Calculations on Rh₃Al₁₆ (Ccce, No. 68) with r²SCAN yield a states at the Fermi level of 0.20 per eV per atom.
With r²SCAN, we obtain for Rh₂HfIn (I4/mmm, No. 139) a states at the Fermi level of 0.28 per eV per atom.
With r²SCAN, we obtain for ScHf₃N₄ (Pm-3m, No. 221) a states at the Fermi level of 0.26 per eV per atom.
Calculations on V₂MnFeIr₂Al₂ (P-4m2, No. 115) with r²SCAN yield a states at the Fermi level of 0.23 per eV per atom.
Calculations on Sr₂Rh₄InAs₃ (P-4m2, No. 115) with r²SCAN yield a states at the Fermi level of 0.44 per eV per atom.
With r²SCAN, we obtain for Mg₃Ag₄Ge (I4/mmm, No. 139) a states at the Fermi level of 0.22 per eV per atom.
Calculations on ZrPd₇Sb₂ (I4/mmm, No. 139) with r²SCAN yield a states at the Fermi level of 0.32 per eV per atom.
Calculations on Ni₈PdPt₆ (C2/m, No. 12) with r²SCAN yield a states at the Fermi level of 0.90 per eV per atom.
Calculations on Ca2RuRhGe2 (P-4m2) with r²SCAN yield a states at the Fermi level of 0.50 per eV per atom.
With r²SCAN, we obtain for NaEuTl₂ (Fm-3m, No. 225) a states at the Fermi level of 0.56 per eV per atom.
Calculations on Sc₃Mn₂PdGe₃ (Amm2, No. 38) with r²SCAN yield a states at the Fermi level of 0.36 per eV per atom.
Calculations on Nb₂Mo₄Zn₃C₃ (C2/c, No. 15) with r²SCAN yield a states at the Fermi level of 0.46 per eV per atom.
Calculations on Sc₃In₃TiSe₈ (R-3m, No. 166) with r²SCAN+rVV10 yield a states at the Fermi level of 0.11 per eV per atom.
With r²SCAN, we obtain for La6Ni2Pd (Immm) a states at the Fermi level of 0.72 per eV per atom.
Calculations on Mg₃Zn₂In (P4/mmm, No. 123) with r²SCAN yield a states at the Fermi level of 0.33 per eV per atom.
With r²SCAN, we obtain for Ca2RhSnGe (C2/m) a states at the Fermi level of 0.53 per eV per atom.
Calculations on GdGa (Cmcm, No. 63) with r²SCAN yield a states at the Fermi level of 0.65 per eV per atom.
With r²SCAN+rVV10, we obtain for Cs5Pb2S4 (C2/m) a states at the Fermi level of 0.065 per eV per atom.
Calculations on Co₃Ni (Pm-3m, No. 221) with r²SCAN yield a states at the Fermi level of 0.73 per eV per atom.
With r²SCAN, we obtain for YPdAg (I4mm, No. 107) a states at the Fermi level of 0.51 per eV per atom.
With r²SCAN, we obtain for PtZn2 (Pnma) a states at the Fermi level of 0.22 per eV per atom.
Calculations on ScRuH (Pmma, No. 51) with r²SCAN yield a states at the Fermi level of 0.16 per eV per atom.
With r²SCAN, we obtain for Er₃Pd₇P₄ (C2/m, No. 12) a states at the Fermi level of 0.55 per eV per atom.
With r²SCAN, we obtain for VFe₂Ir (P4/mmm, No. 123) a states at the Fermi level of 0.67 per eV per atom.